Calculated properties

Within DFT-LDA, polar orthorhombic Hf0.25Zr0.75O2 with Ti substituting for 6.25% of the cations (stress-free, one Zr23Hf7Ti2O64 SQS, homogeneous ferroelectric reversal along the tetragonal-mediated path) (remark: not checked against measurements) is found to have an energy barrier for polarization reversal of 45.1 meV per formula unit, an energy of the switched state referenced to the as-built state, dopants staying on the same sites of 2.4 meV per formula unit and a Psp (half the switching charge along c) of 57.0 μC cm⁻².
In-substituted wurtzite Zn0.67Mg0.33O (cation-site fraction 4.17%) with compensating cation vacancies (cation-site fraction 2.08%) (zero stress, single Zn29Mg16In2O48 SQS, lowest-energy unconstrained switching path found, 48 f.u. reversed) was studied in HSE06 on r²SCAN+rVV10 geometries (remark: not checked against measurements), where its energy barrier for polarization reversal equals 39.2 meV per formula unit.
Within r²SCAN+rVV10, wurtzite GaN with Zn on 8.33% of the cation sites and Zr on 8.33% of the cation sites ((0001) film at +2% biaxial strain, one quasi-random Ga40Zn4Zr4N48 cell, uniform polarization reversal through the layered hexagonal structure) (remark: not checked against measurements) is found to have an energy barrier for polarization reversal of 357.2 meV per formula unit, an energy of the switched state referenced to the as-built state, dopants staying on the same sites of -1.7 meV per formula unit and a Psp (half the switching charge along c) of 118.3 μC cm⁻².
polar orthorhombic (Pca21) Hf0.75Zr0.25O2 with Si on 6.25% of the cation sites (stress-free, one quasi-random Hf23Zr7Si2O64 cell, uniform polarization reversal with oxygen crossing the cation planes, through Pbcm) was studied in DFT (PBEsol) (remark: not checked against measurements), where its energy barrier for polarization reversal equals 187.2 meV per formula unit, its energy of the switched state referenced to the as-built state, dopants staying on the same sites equals -0.6 meV per formula unit and its Psp (half the switching charge along c) equals 80.4 μC cm⁻².
Y-doped polar orthorhombic HfO2 (Pca2₁) with Y on 12.5% of cation sites and charge-compensating vacancies on 3.12% of O sites (uniform switching with polar-spacer interchange, (001) film, ε_biax = -2%, one quasirandom Hf28Y4O62 cell) was studied in r2SCAN meta-GGA (remark: not checked against measurements; includes an atom's hop to another site), where its energy barrier for polarization reversal equals 56.1 meV per formula unit, its energy of the switched state referenced to the as-built state, dopants staying on the same sites equals 40.8 meV per formula unit and its Psp (half the switching charge along c) equals 45.7 μC cm⁻².
Gd-doped polar orthorhombic HfO2 (Pca2₁) with Gd on 12.5% of cation sites and charge-compensating vacancies on 3.12% of O sites (uniform switching with polar-spacer interchange, (001) film, ε_biax = 0%, one quasirandom Hf28Gd4O62 cell) was studied in DFT (PBEsol) (remark: not checked against measurements), where its energy barrier for polarization reversal equals 48.2 meV per formula unit, its energy of the switched state referenced to the as-built state, dopants staying on the same sites equals 44.8 meV per formula unit and its Psp (half the switching charge along c) equals 42.4 μC cm⁻².
Within DFT-LDA, wurtzite-type Al0.75Sc0.25N with charge-balanced vacancy concentrations of 2.08% on the cation sublattice and 2.08% on the N sublattice (zero stress, single Al35Sc12N47 SQS, lowest-energy unconstrained switching path found, 48 f.u. reversed) (remark: not checked against measurements) is found to have an energy barrier for polarization reversal of 53.6 meV per formula unit.
Within HSE06 on r²SCAN+rVV10 geometries, polar orthorhombic HfO2 (space group Pca2_1) with 3.12% of the cations replaced by Ca and 3.12% by Mo (fully relaxed at zero stress, one Hf30CaMoO64 special quasirandom structure, uniform switching path that exchanges the polar and spacer layers) (remark: not checked against measurements; may be too low, as this method's own top may lie elsewhere; another path to the same state is lower) is found to have an energy barrier for polarization reversal of 29.0 meV per formula unit.
Within r²SCAN+rVV10, Zn-doped polar orthorhombic ZrO2 (Pca2₁) with Zn on 3.12% of cation sites and charge-compensating vacancies on 1.56% of O sites ((111) film, biaxial strain ε = -2%, one Zr31ZnO63 quasirandom cell, lowest-lying unconstrained +P to −P path found, 32 f.u.) (remark: not checked against measurements) is found to have an energy barrier for polarization reversal of 19.9 meV per formula unit.
polar orthorhombic (Pca21) Hf0.75Zr0.25O2 with Mg on 6.25% of the cation sites and compensating vacancies on 3.12% of the O sites (stress-free, one quasi-random Hf23Zr7Mg2O62 cell, uniform polarization reversal through the tetragonal structure) was studied in HSE06 on r²SCAN+rVV10 geometries (remark: not checked against measurements), where its energy barrier for polarization reversal equals 38.0 meV per formula unit.
Within r2SCAN meta-GGA, Sc-doped polar orthorhombic HfO2 (Pca2₁) with Sc on 6.25% of cation sites and charge-compensating vacancies on 1.56% of O sites ((001) film, +2% biaxial strain, Hf30Sc2O63 SQS cell, homogeneous polarization switching via Pbcm with O crossing the cation planes) (remark: not checked against measurements) is found to have an energy barrier for polarization reversal of 185.5 meV per formula unit, an energy of the switched state referenced to the as-built state, dopants staying on the same sites of 2.3 meV per formula unit and a Psp (half the switching charge along c) of 71.7 μC cm⁻².
wurtzite AlN with Be on 8.33% of the cation sites and Ge on 8.33% of the cation sites (stress-free, one quasi-random Al40Be4Ge4N48 cell, lowest unconstrained path found for polarization reversal in 48 formula units) was studied in DFT-LDA (remark: not checked against measurements), where its energy barrier for polarization reversal equals 86.9 meV per formula unit.
calcium- and zirconium-codoped wurtzite AlN, with 16.7% and 16.7% of cation sites occupied, respectively ((0001) film, biaxial strain ε = -1%, one Al32Ca8Zr8N48 quasirandom cell, lowest-lying unconstrained +P to −P path found, 48 f.u.) was studied in DFT (PBEsol) (remark: not checked against measurements), where its energy barrier for polarization reversal equals 29.4 meV per formula unit.
wurtzite GaN with In on 8.33% of the cation sites ((0001) film at +1% biaxial strain, one quasi-random Ga44In4N48 cell, lowest unconstrained path found for polarization reversal in 48 formula units) was studied in HSE06 on r²SCAN+rVV10 geometries (remark: not checked against measurements), where its energy barrier for polarization reversal equals 104.2 meV per formula unit.
Within HSE06 on r²SCAN+rVV10 geometries, Ba-doped polar orthorhombic Hf0.5Zr0.5O2 (Pca2₁) with Ba on 3.12% of cation sites and charge-compensating vacancies on 1.56% of O sites ((111) film, biaxial strain ε = -2%, one Zr16Hf15BaO63 quasirandom cell, lowest-lying unconstrained +P to −P path found, 32 f.u.) (remark: not checked against measurements) is found to have an energy barrier for polarization reversal of 29.2 meV per formula unit.
Al/H co-substituted polar orthorhombic Hf0.5Zr0.5O2, Al at 6.25% of the cation sublattice and H at 3.12% of the anion sublattice (zero stress, one Hf15Zr15Al2O62H2 SQS supercell, coherent switching, oxygen moving across the cation planes, Pbcm pathway) was studied in DFT (PBEsol) (remark: not checked against measurements), where its energy barrier for polarization reversal equals 155.5 meV per formula unit, its energy of the switched state referenced to the as-built state, dopants staying on the same sites equals 30.9 meV per formula unit and its Psp (half the switching charge along c) equals 72.8 μC cm⁻².
Within DFT (PBEsol), wurtzite AlN with Ca on 8.33% of the cation sites and Hf on 8.33% of the cation sites ((0001) film at 0% biaxial strain, one quasi-random Al40Ca4Hf4N48 cell, uniform polarization reversal through the layered hexagonal structure) (remark: not checked against measurements) is found to have an energy barrier for polarization reversal of 321.9 meV per formula unit, an energy of the switched state referenced to the as-built state, dopants staying on the same sites of 14.9 meV per formula unit and a Psp (half the switching charge along c) of 121.5 μC cm⁻².
polar orthorhombic ZrO2 (space group Pca2₁) (film orientation (011), biaxial strain -3%, switching mode uniform, path via tetragonal) was studied in HSE06 on r²SCAN+rVV10 geometries (remark: not checked against measurements), where its energy barrier for polarization reversal equals 27.4 meV per formula unit.
Within HSE06 on r²SCAN+rVV10 geometries, N,F-codoped polar orthorhombic HfO2 (Pca2_1) with N on 3.12% and F on 3.12% of the anion sites (zero stress, Hf32O60N2F2 supercell, homogeneous switching via Pbcm with O atoms crossing the cation planes) (remark: not checked against measurements) is found to have an energy barrier for polarization reversal of 191.9 meV per formula unit.
Sc/Cl co-substituted polar orthorhombic ZrO2, Sc at 3.12% of the cation sublattice and Cl at 1.56% of the anion sublattice (zero stress, one Zr31ScO63Cl SQS supercell, coherent switching, oxygen moving across the cation planes, Pbcm pathway) was studied in DFT-LDA (remark: not checked against measurements), where its energy barrier for polarization reversal equals 116.6 meV per formula unit, its energy of the switched state referenced to the as-built state, dopants staying on the same sites equals 0.0 meV per formula unit and its Psp (half the switching charge along c) equals 63.6 μC cm⁻².
Within r2SCAN meta-GGA, polar orthorhombic HfO2 (space group Pca2_1) with 3.12% of the cations replaced by Mg and 6.25% by Nb (fully relaxed at zero stress, one Hf29Nb2MgO64 special quasirandom structure, uniform switching path that exchanges the polar and spacer layers) (remark: not checked against measurements; another path to the same state is lower) is found to have an energy barrier for polarization reversal of 52.9 meV per formula unit.
polar orthorhombic (Pca21) Hf0.75Zr0.25O2 with Ti on 6.25% of the cation sites (stress-free, one quasi-random Hf23Zr7Ti2O64 cell, lowest unconstrained path found for polarization reversal in 32 formula units) was studied in r²SCAN+rVV10 (remark: not checked against measurements), where its energy barrier for polarization reversal equals 56.3 meV per formula unit.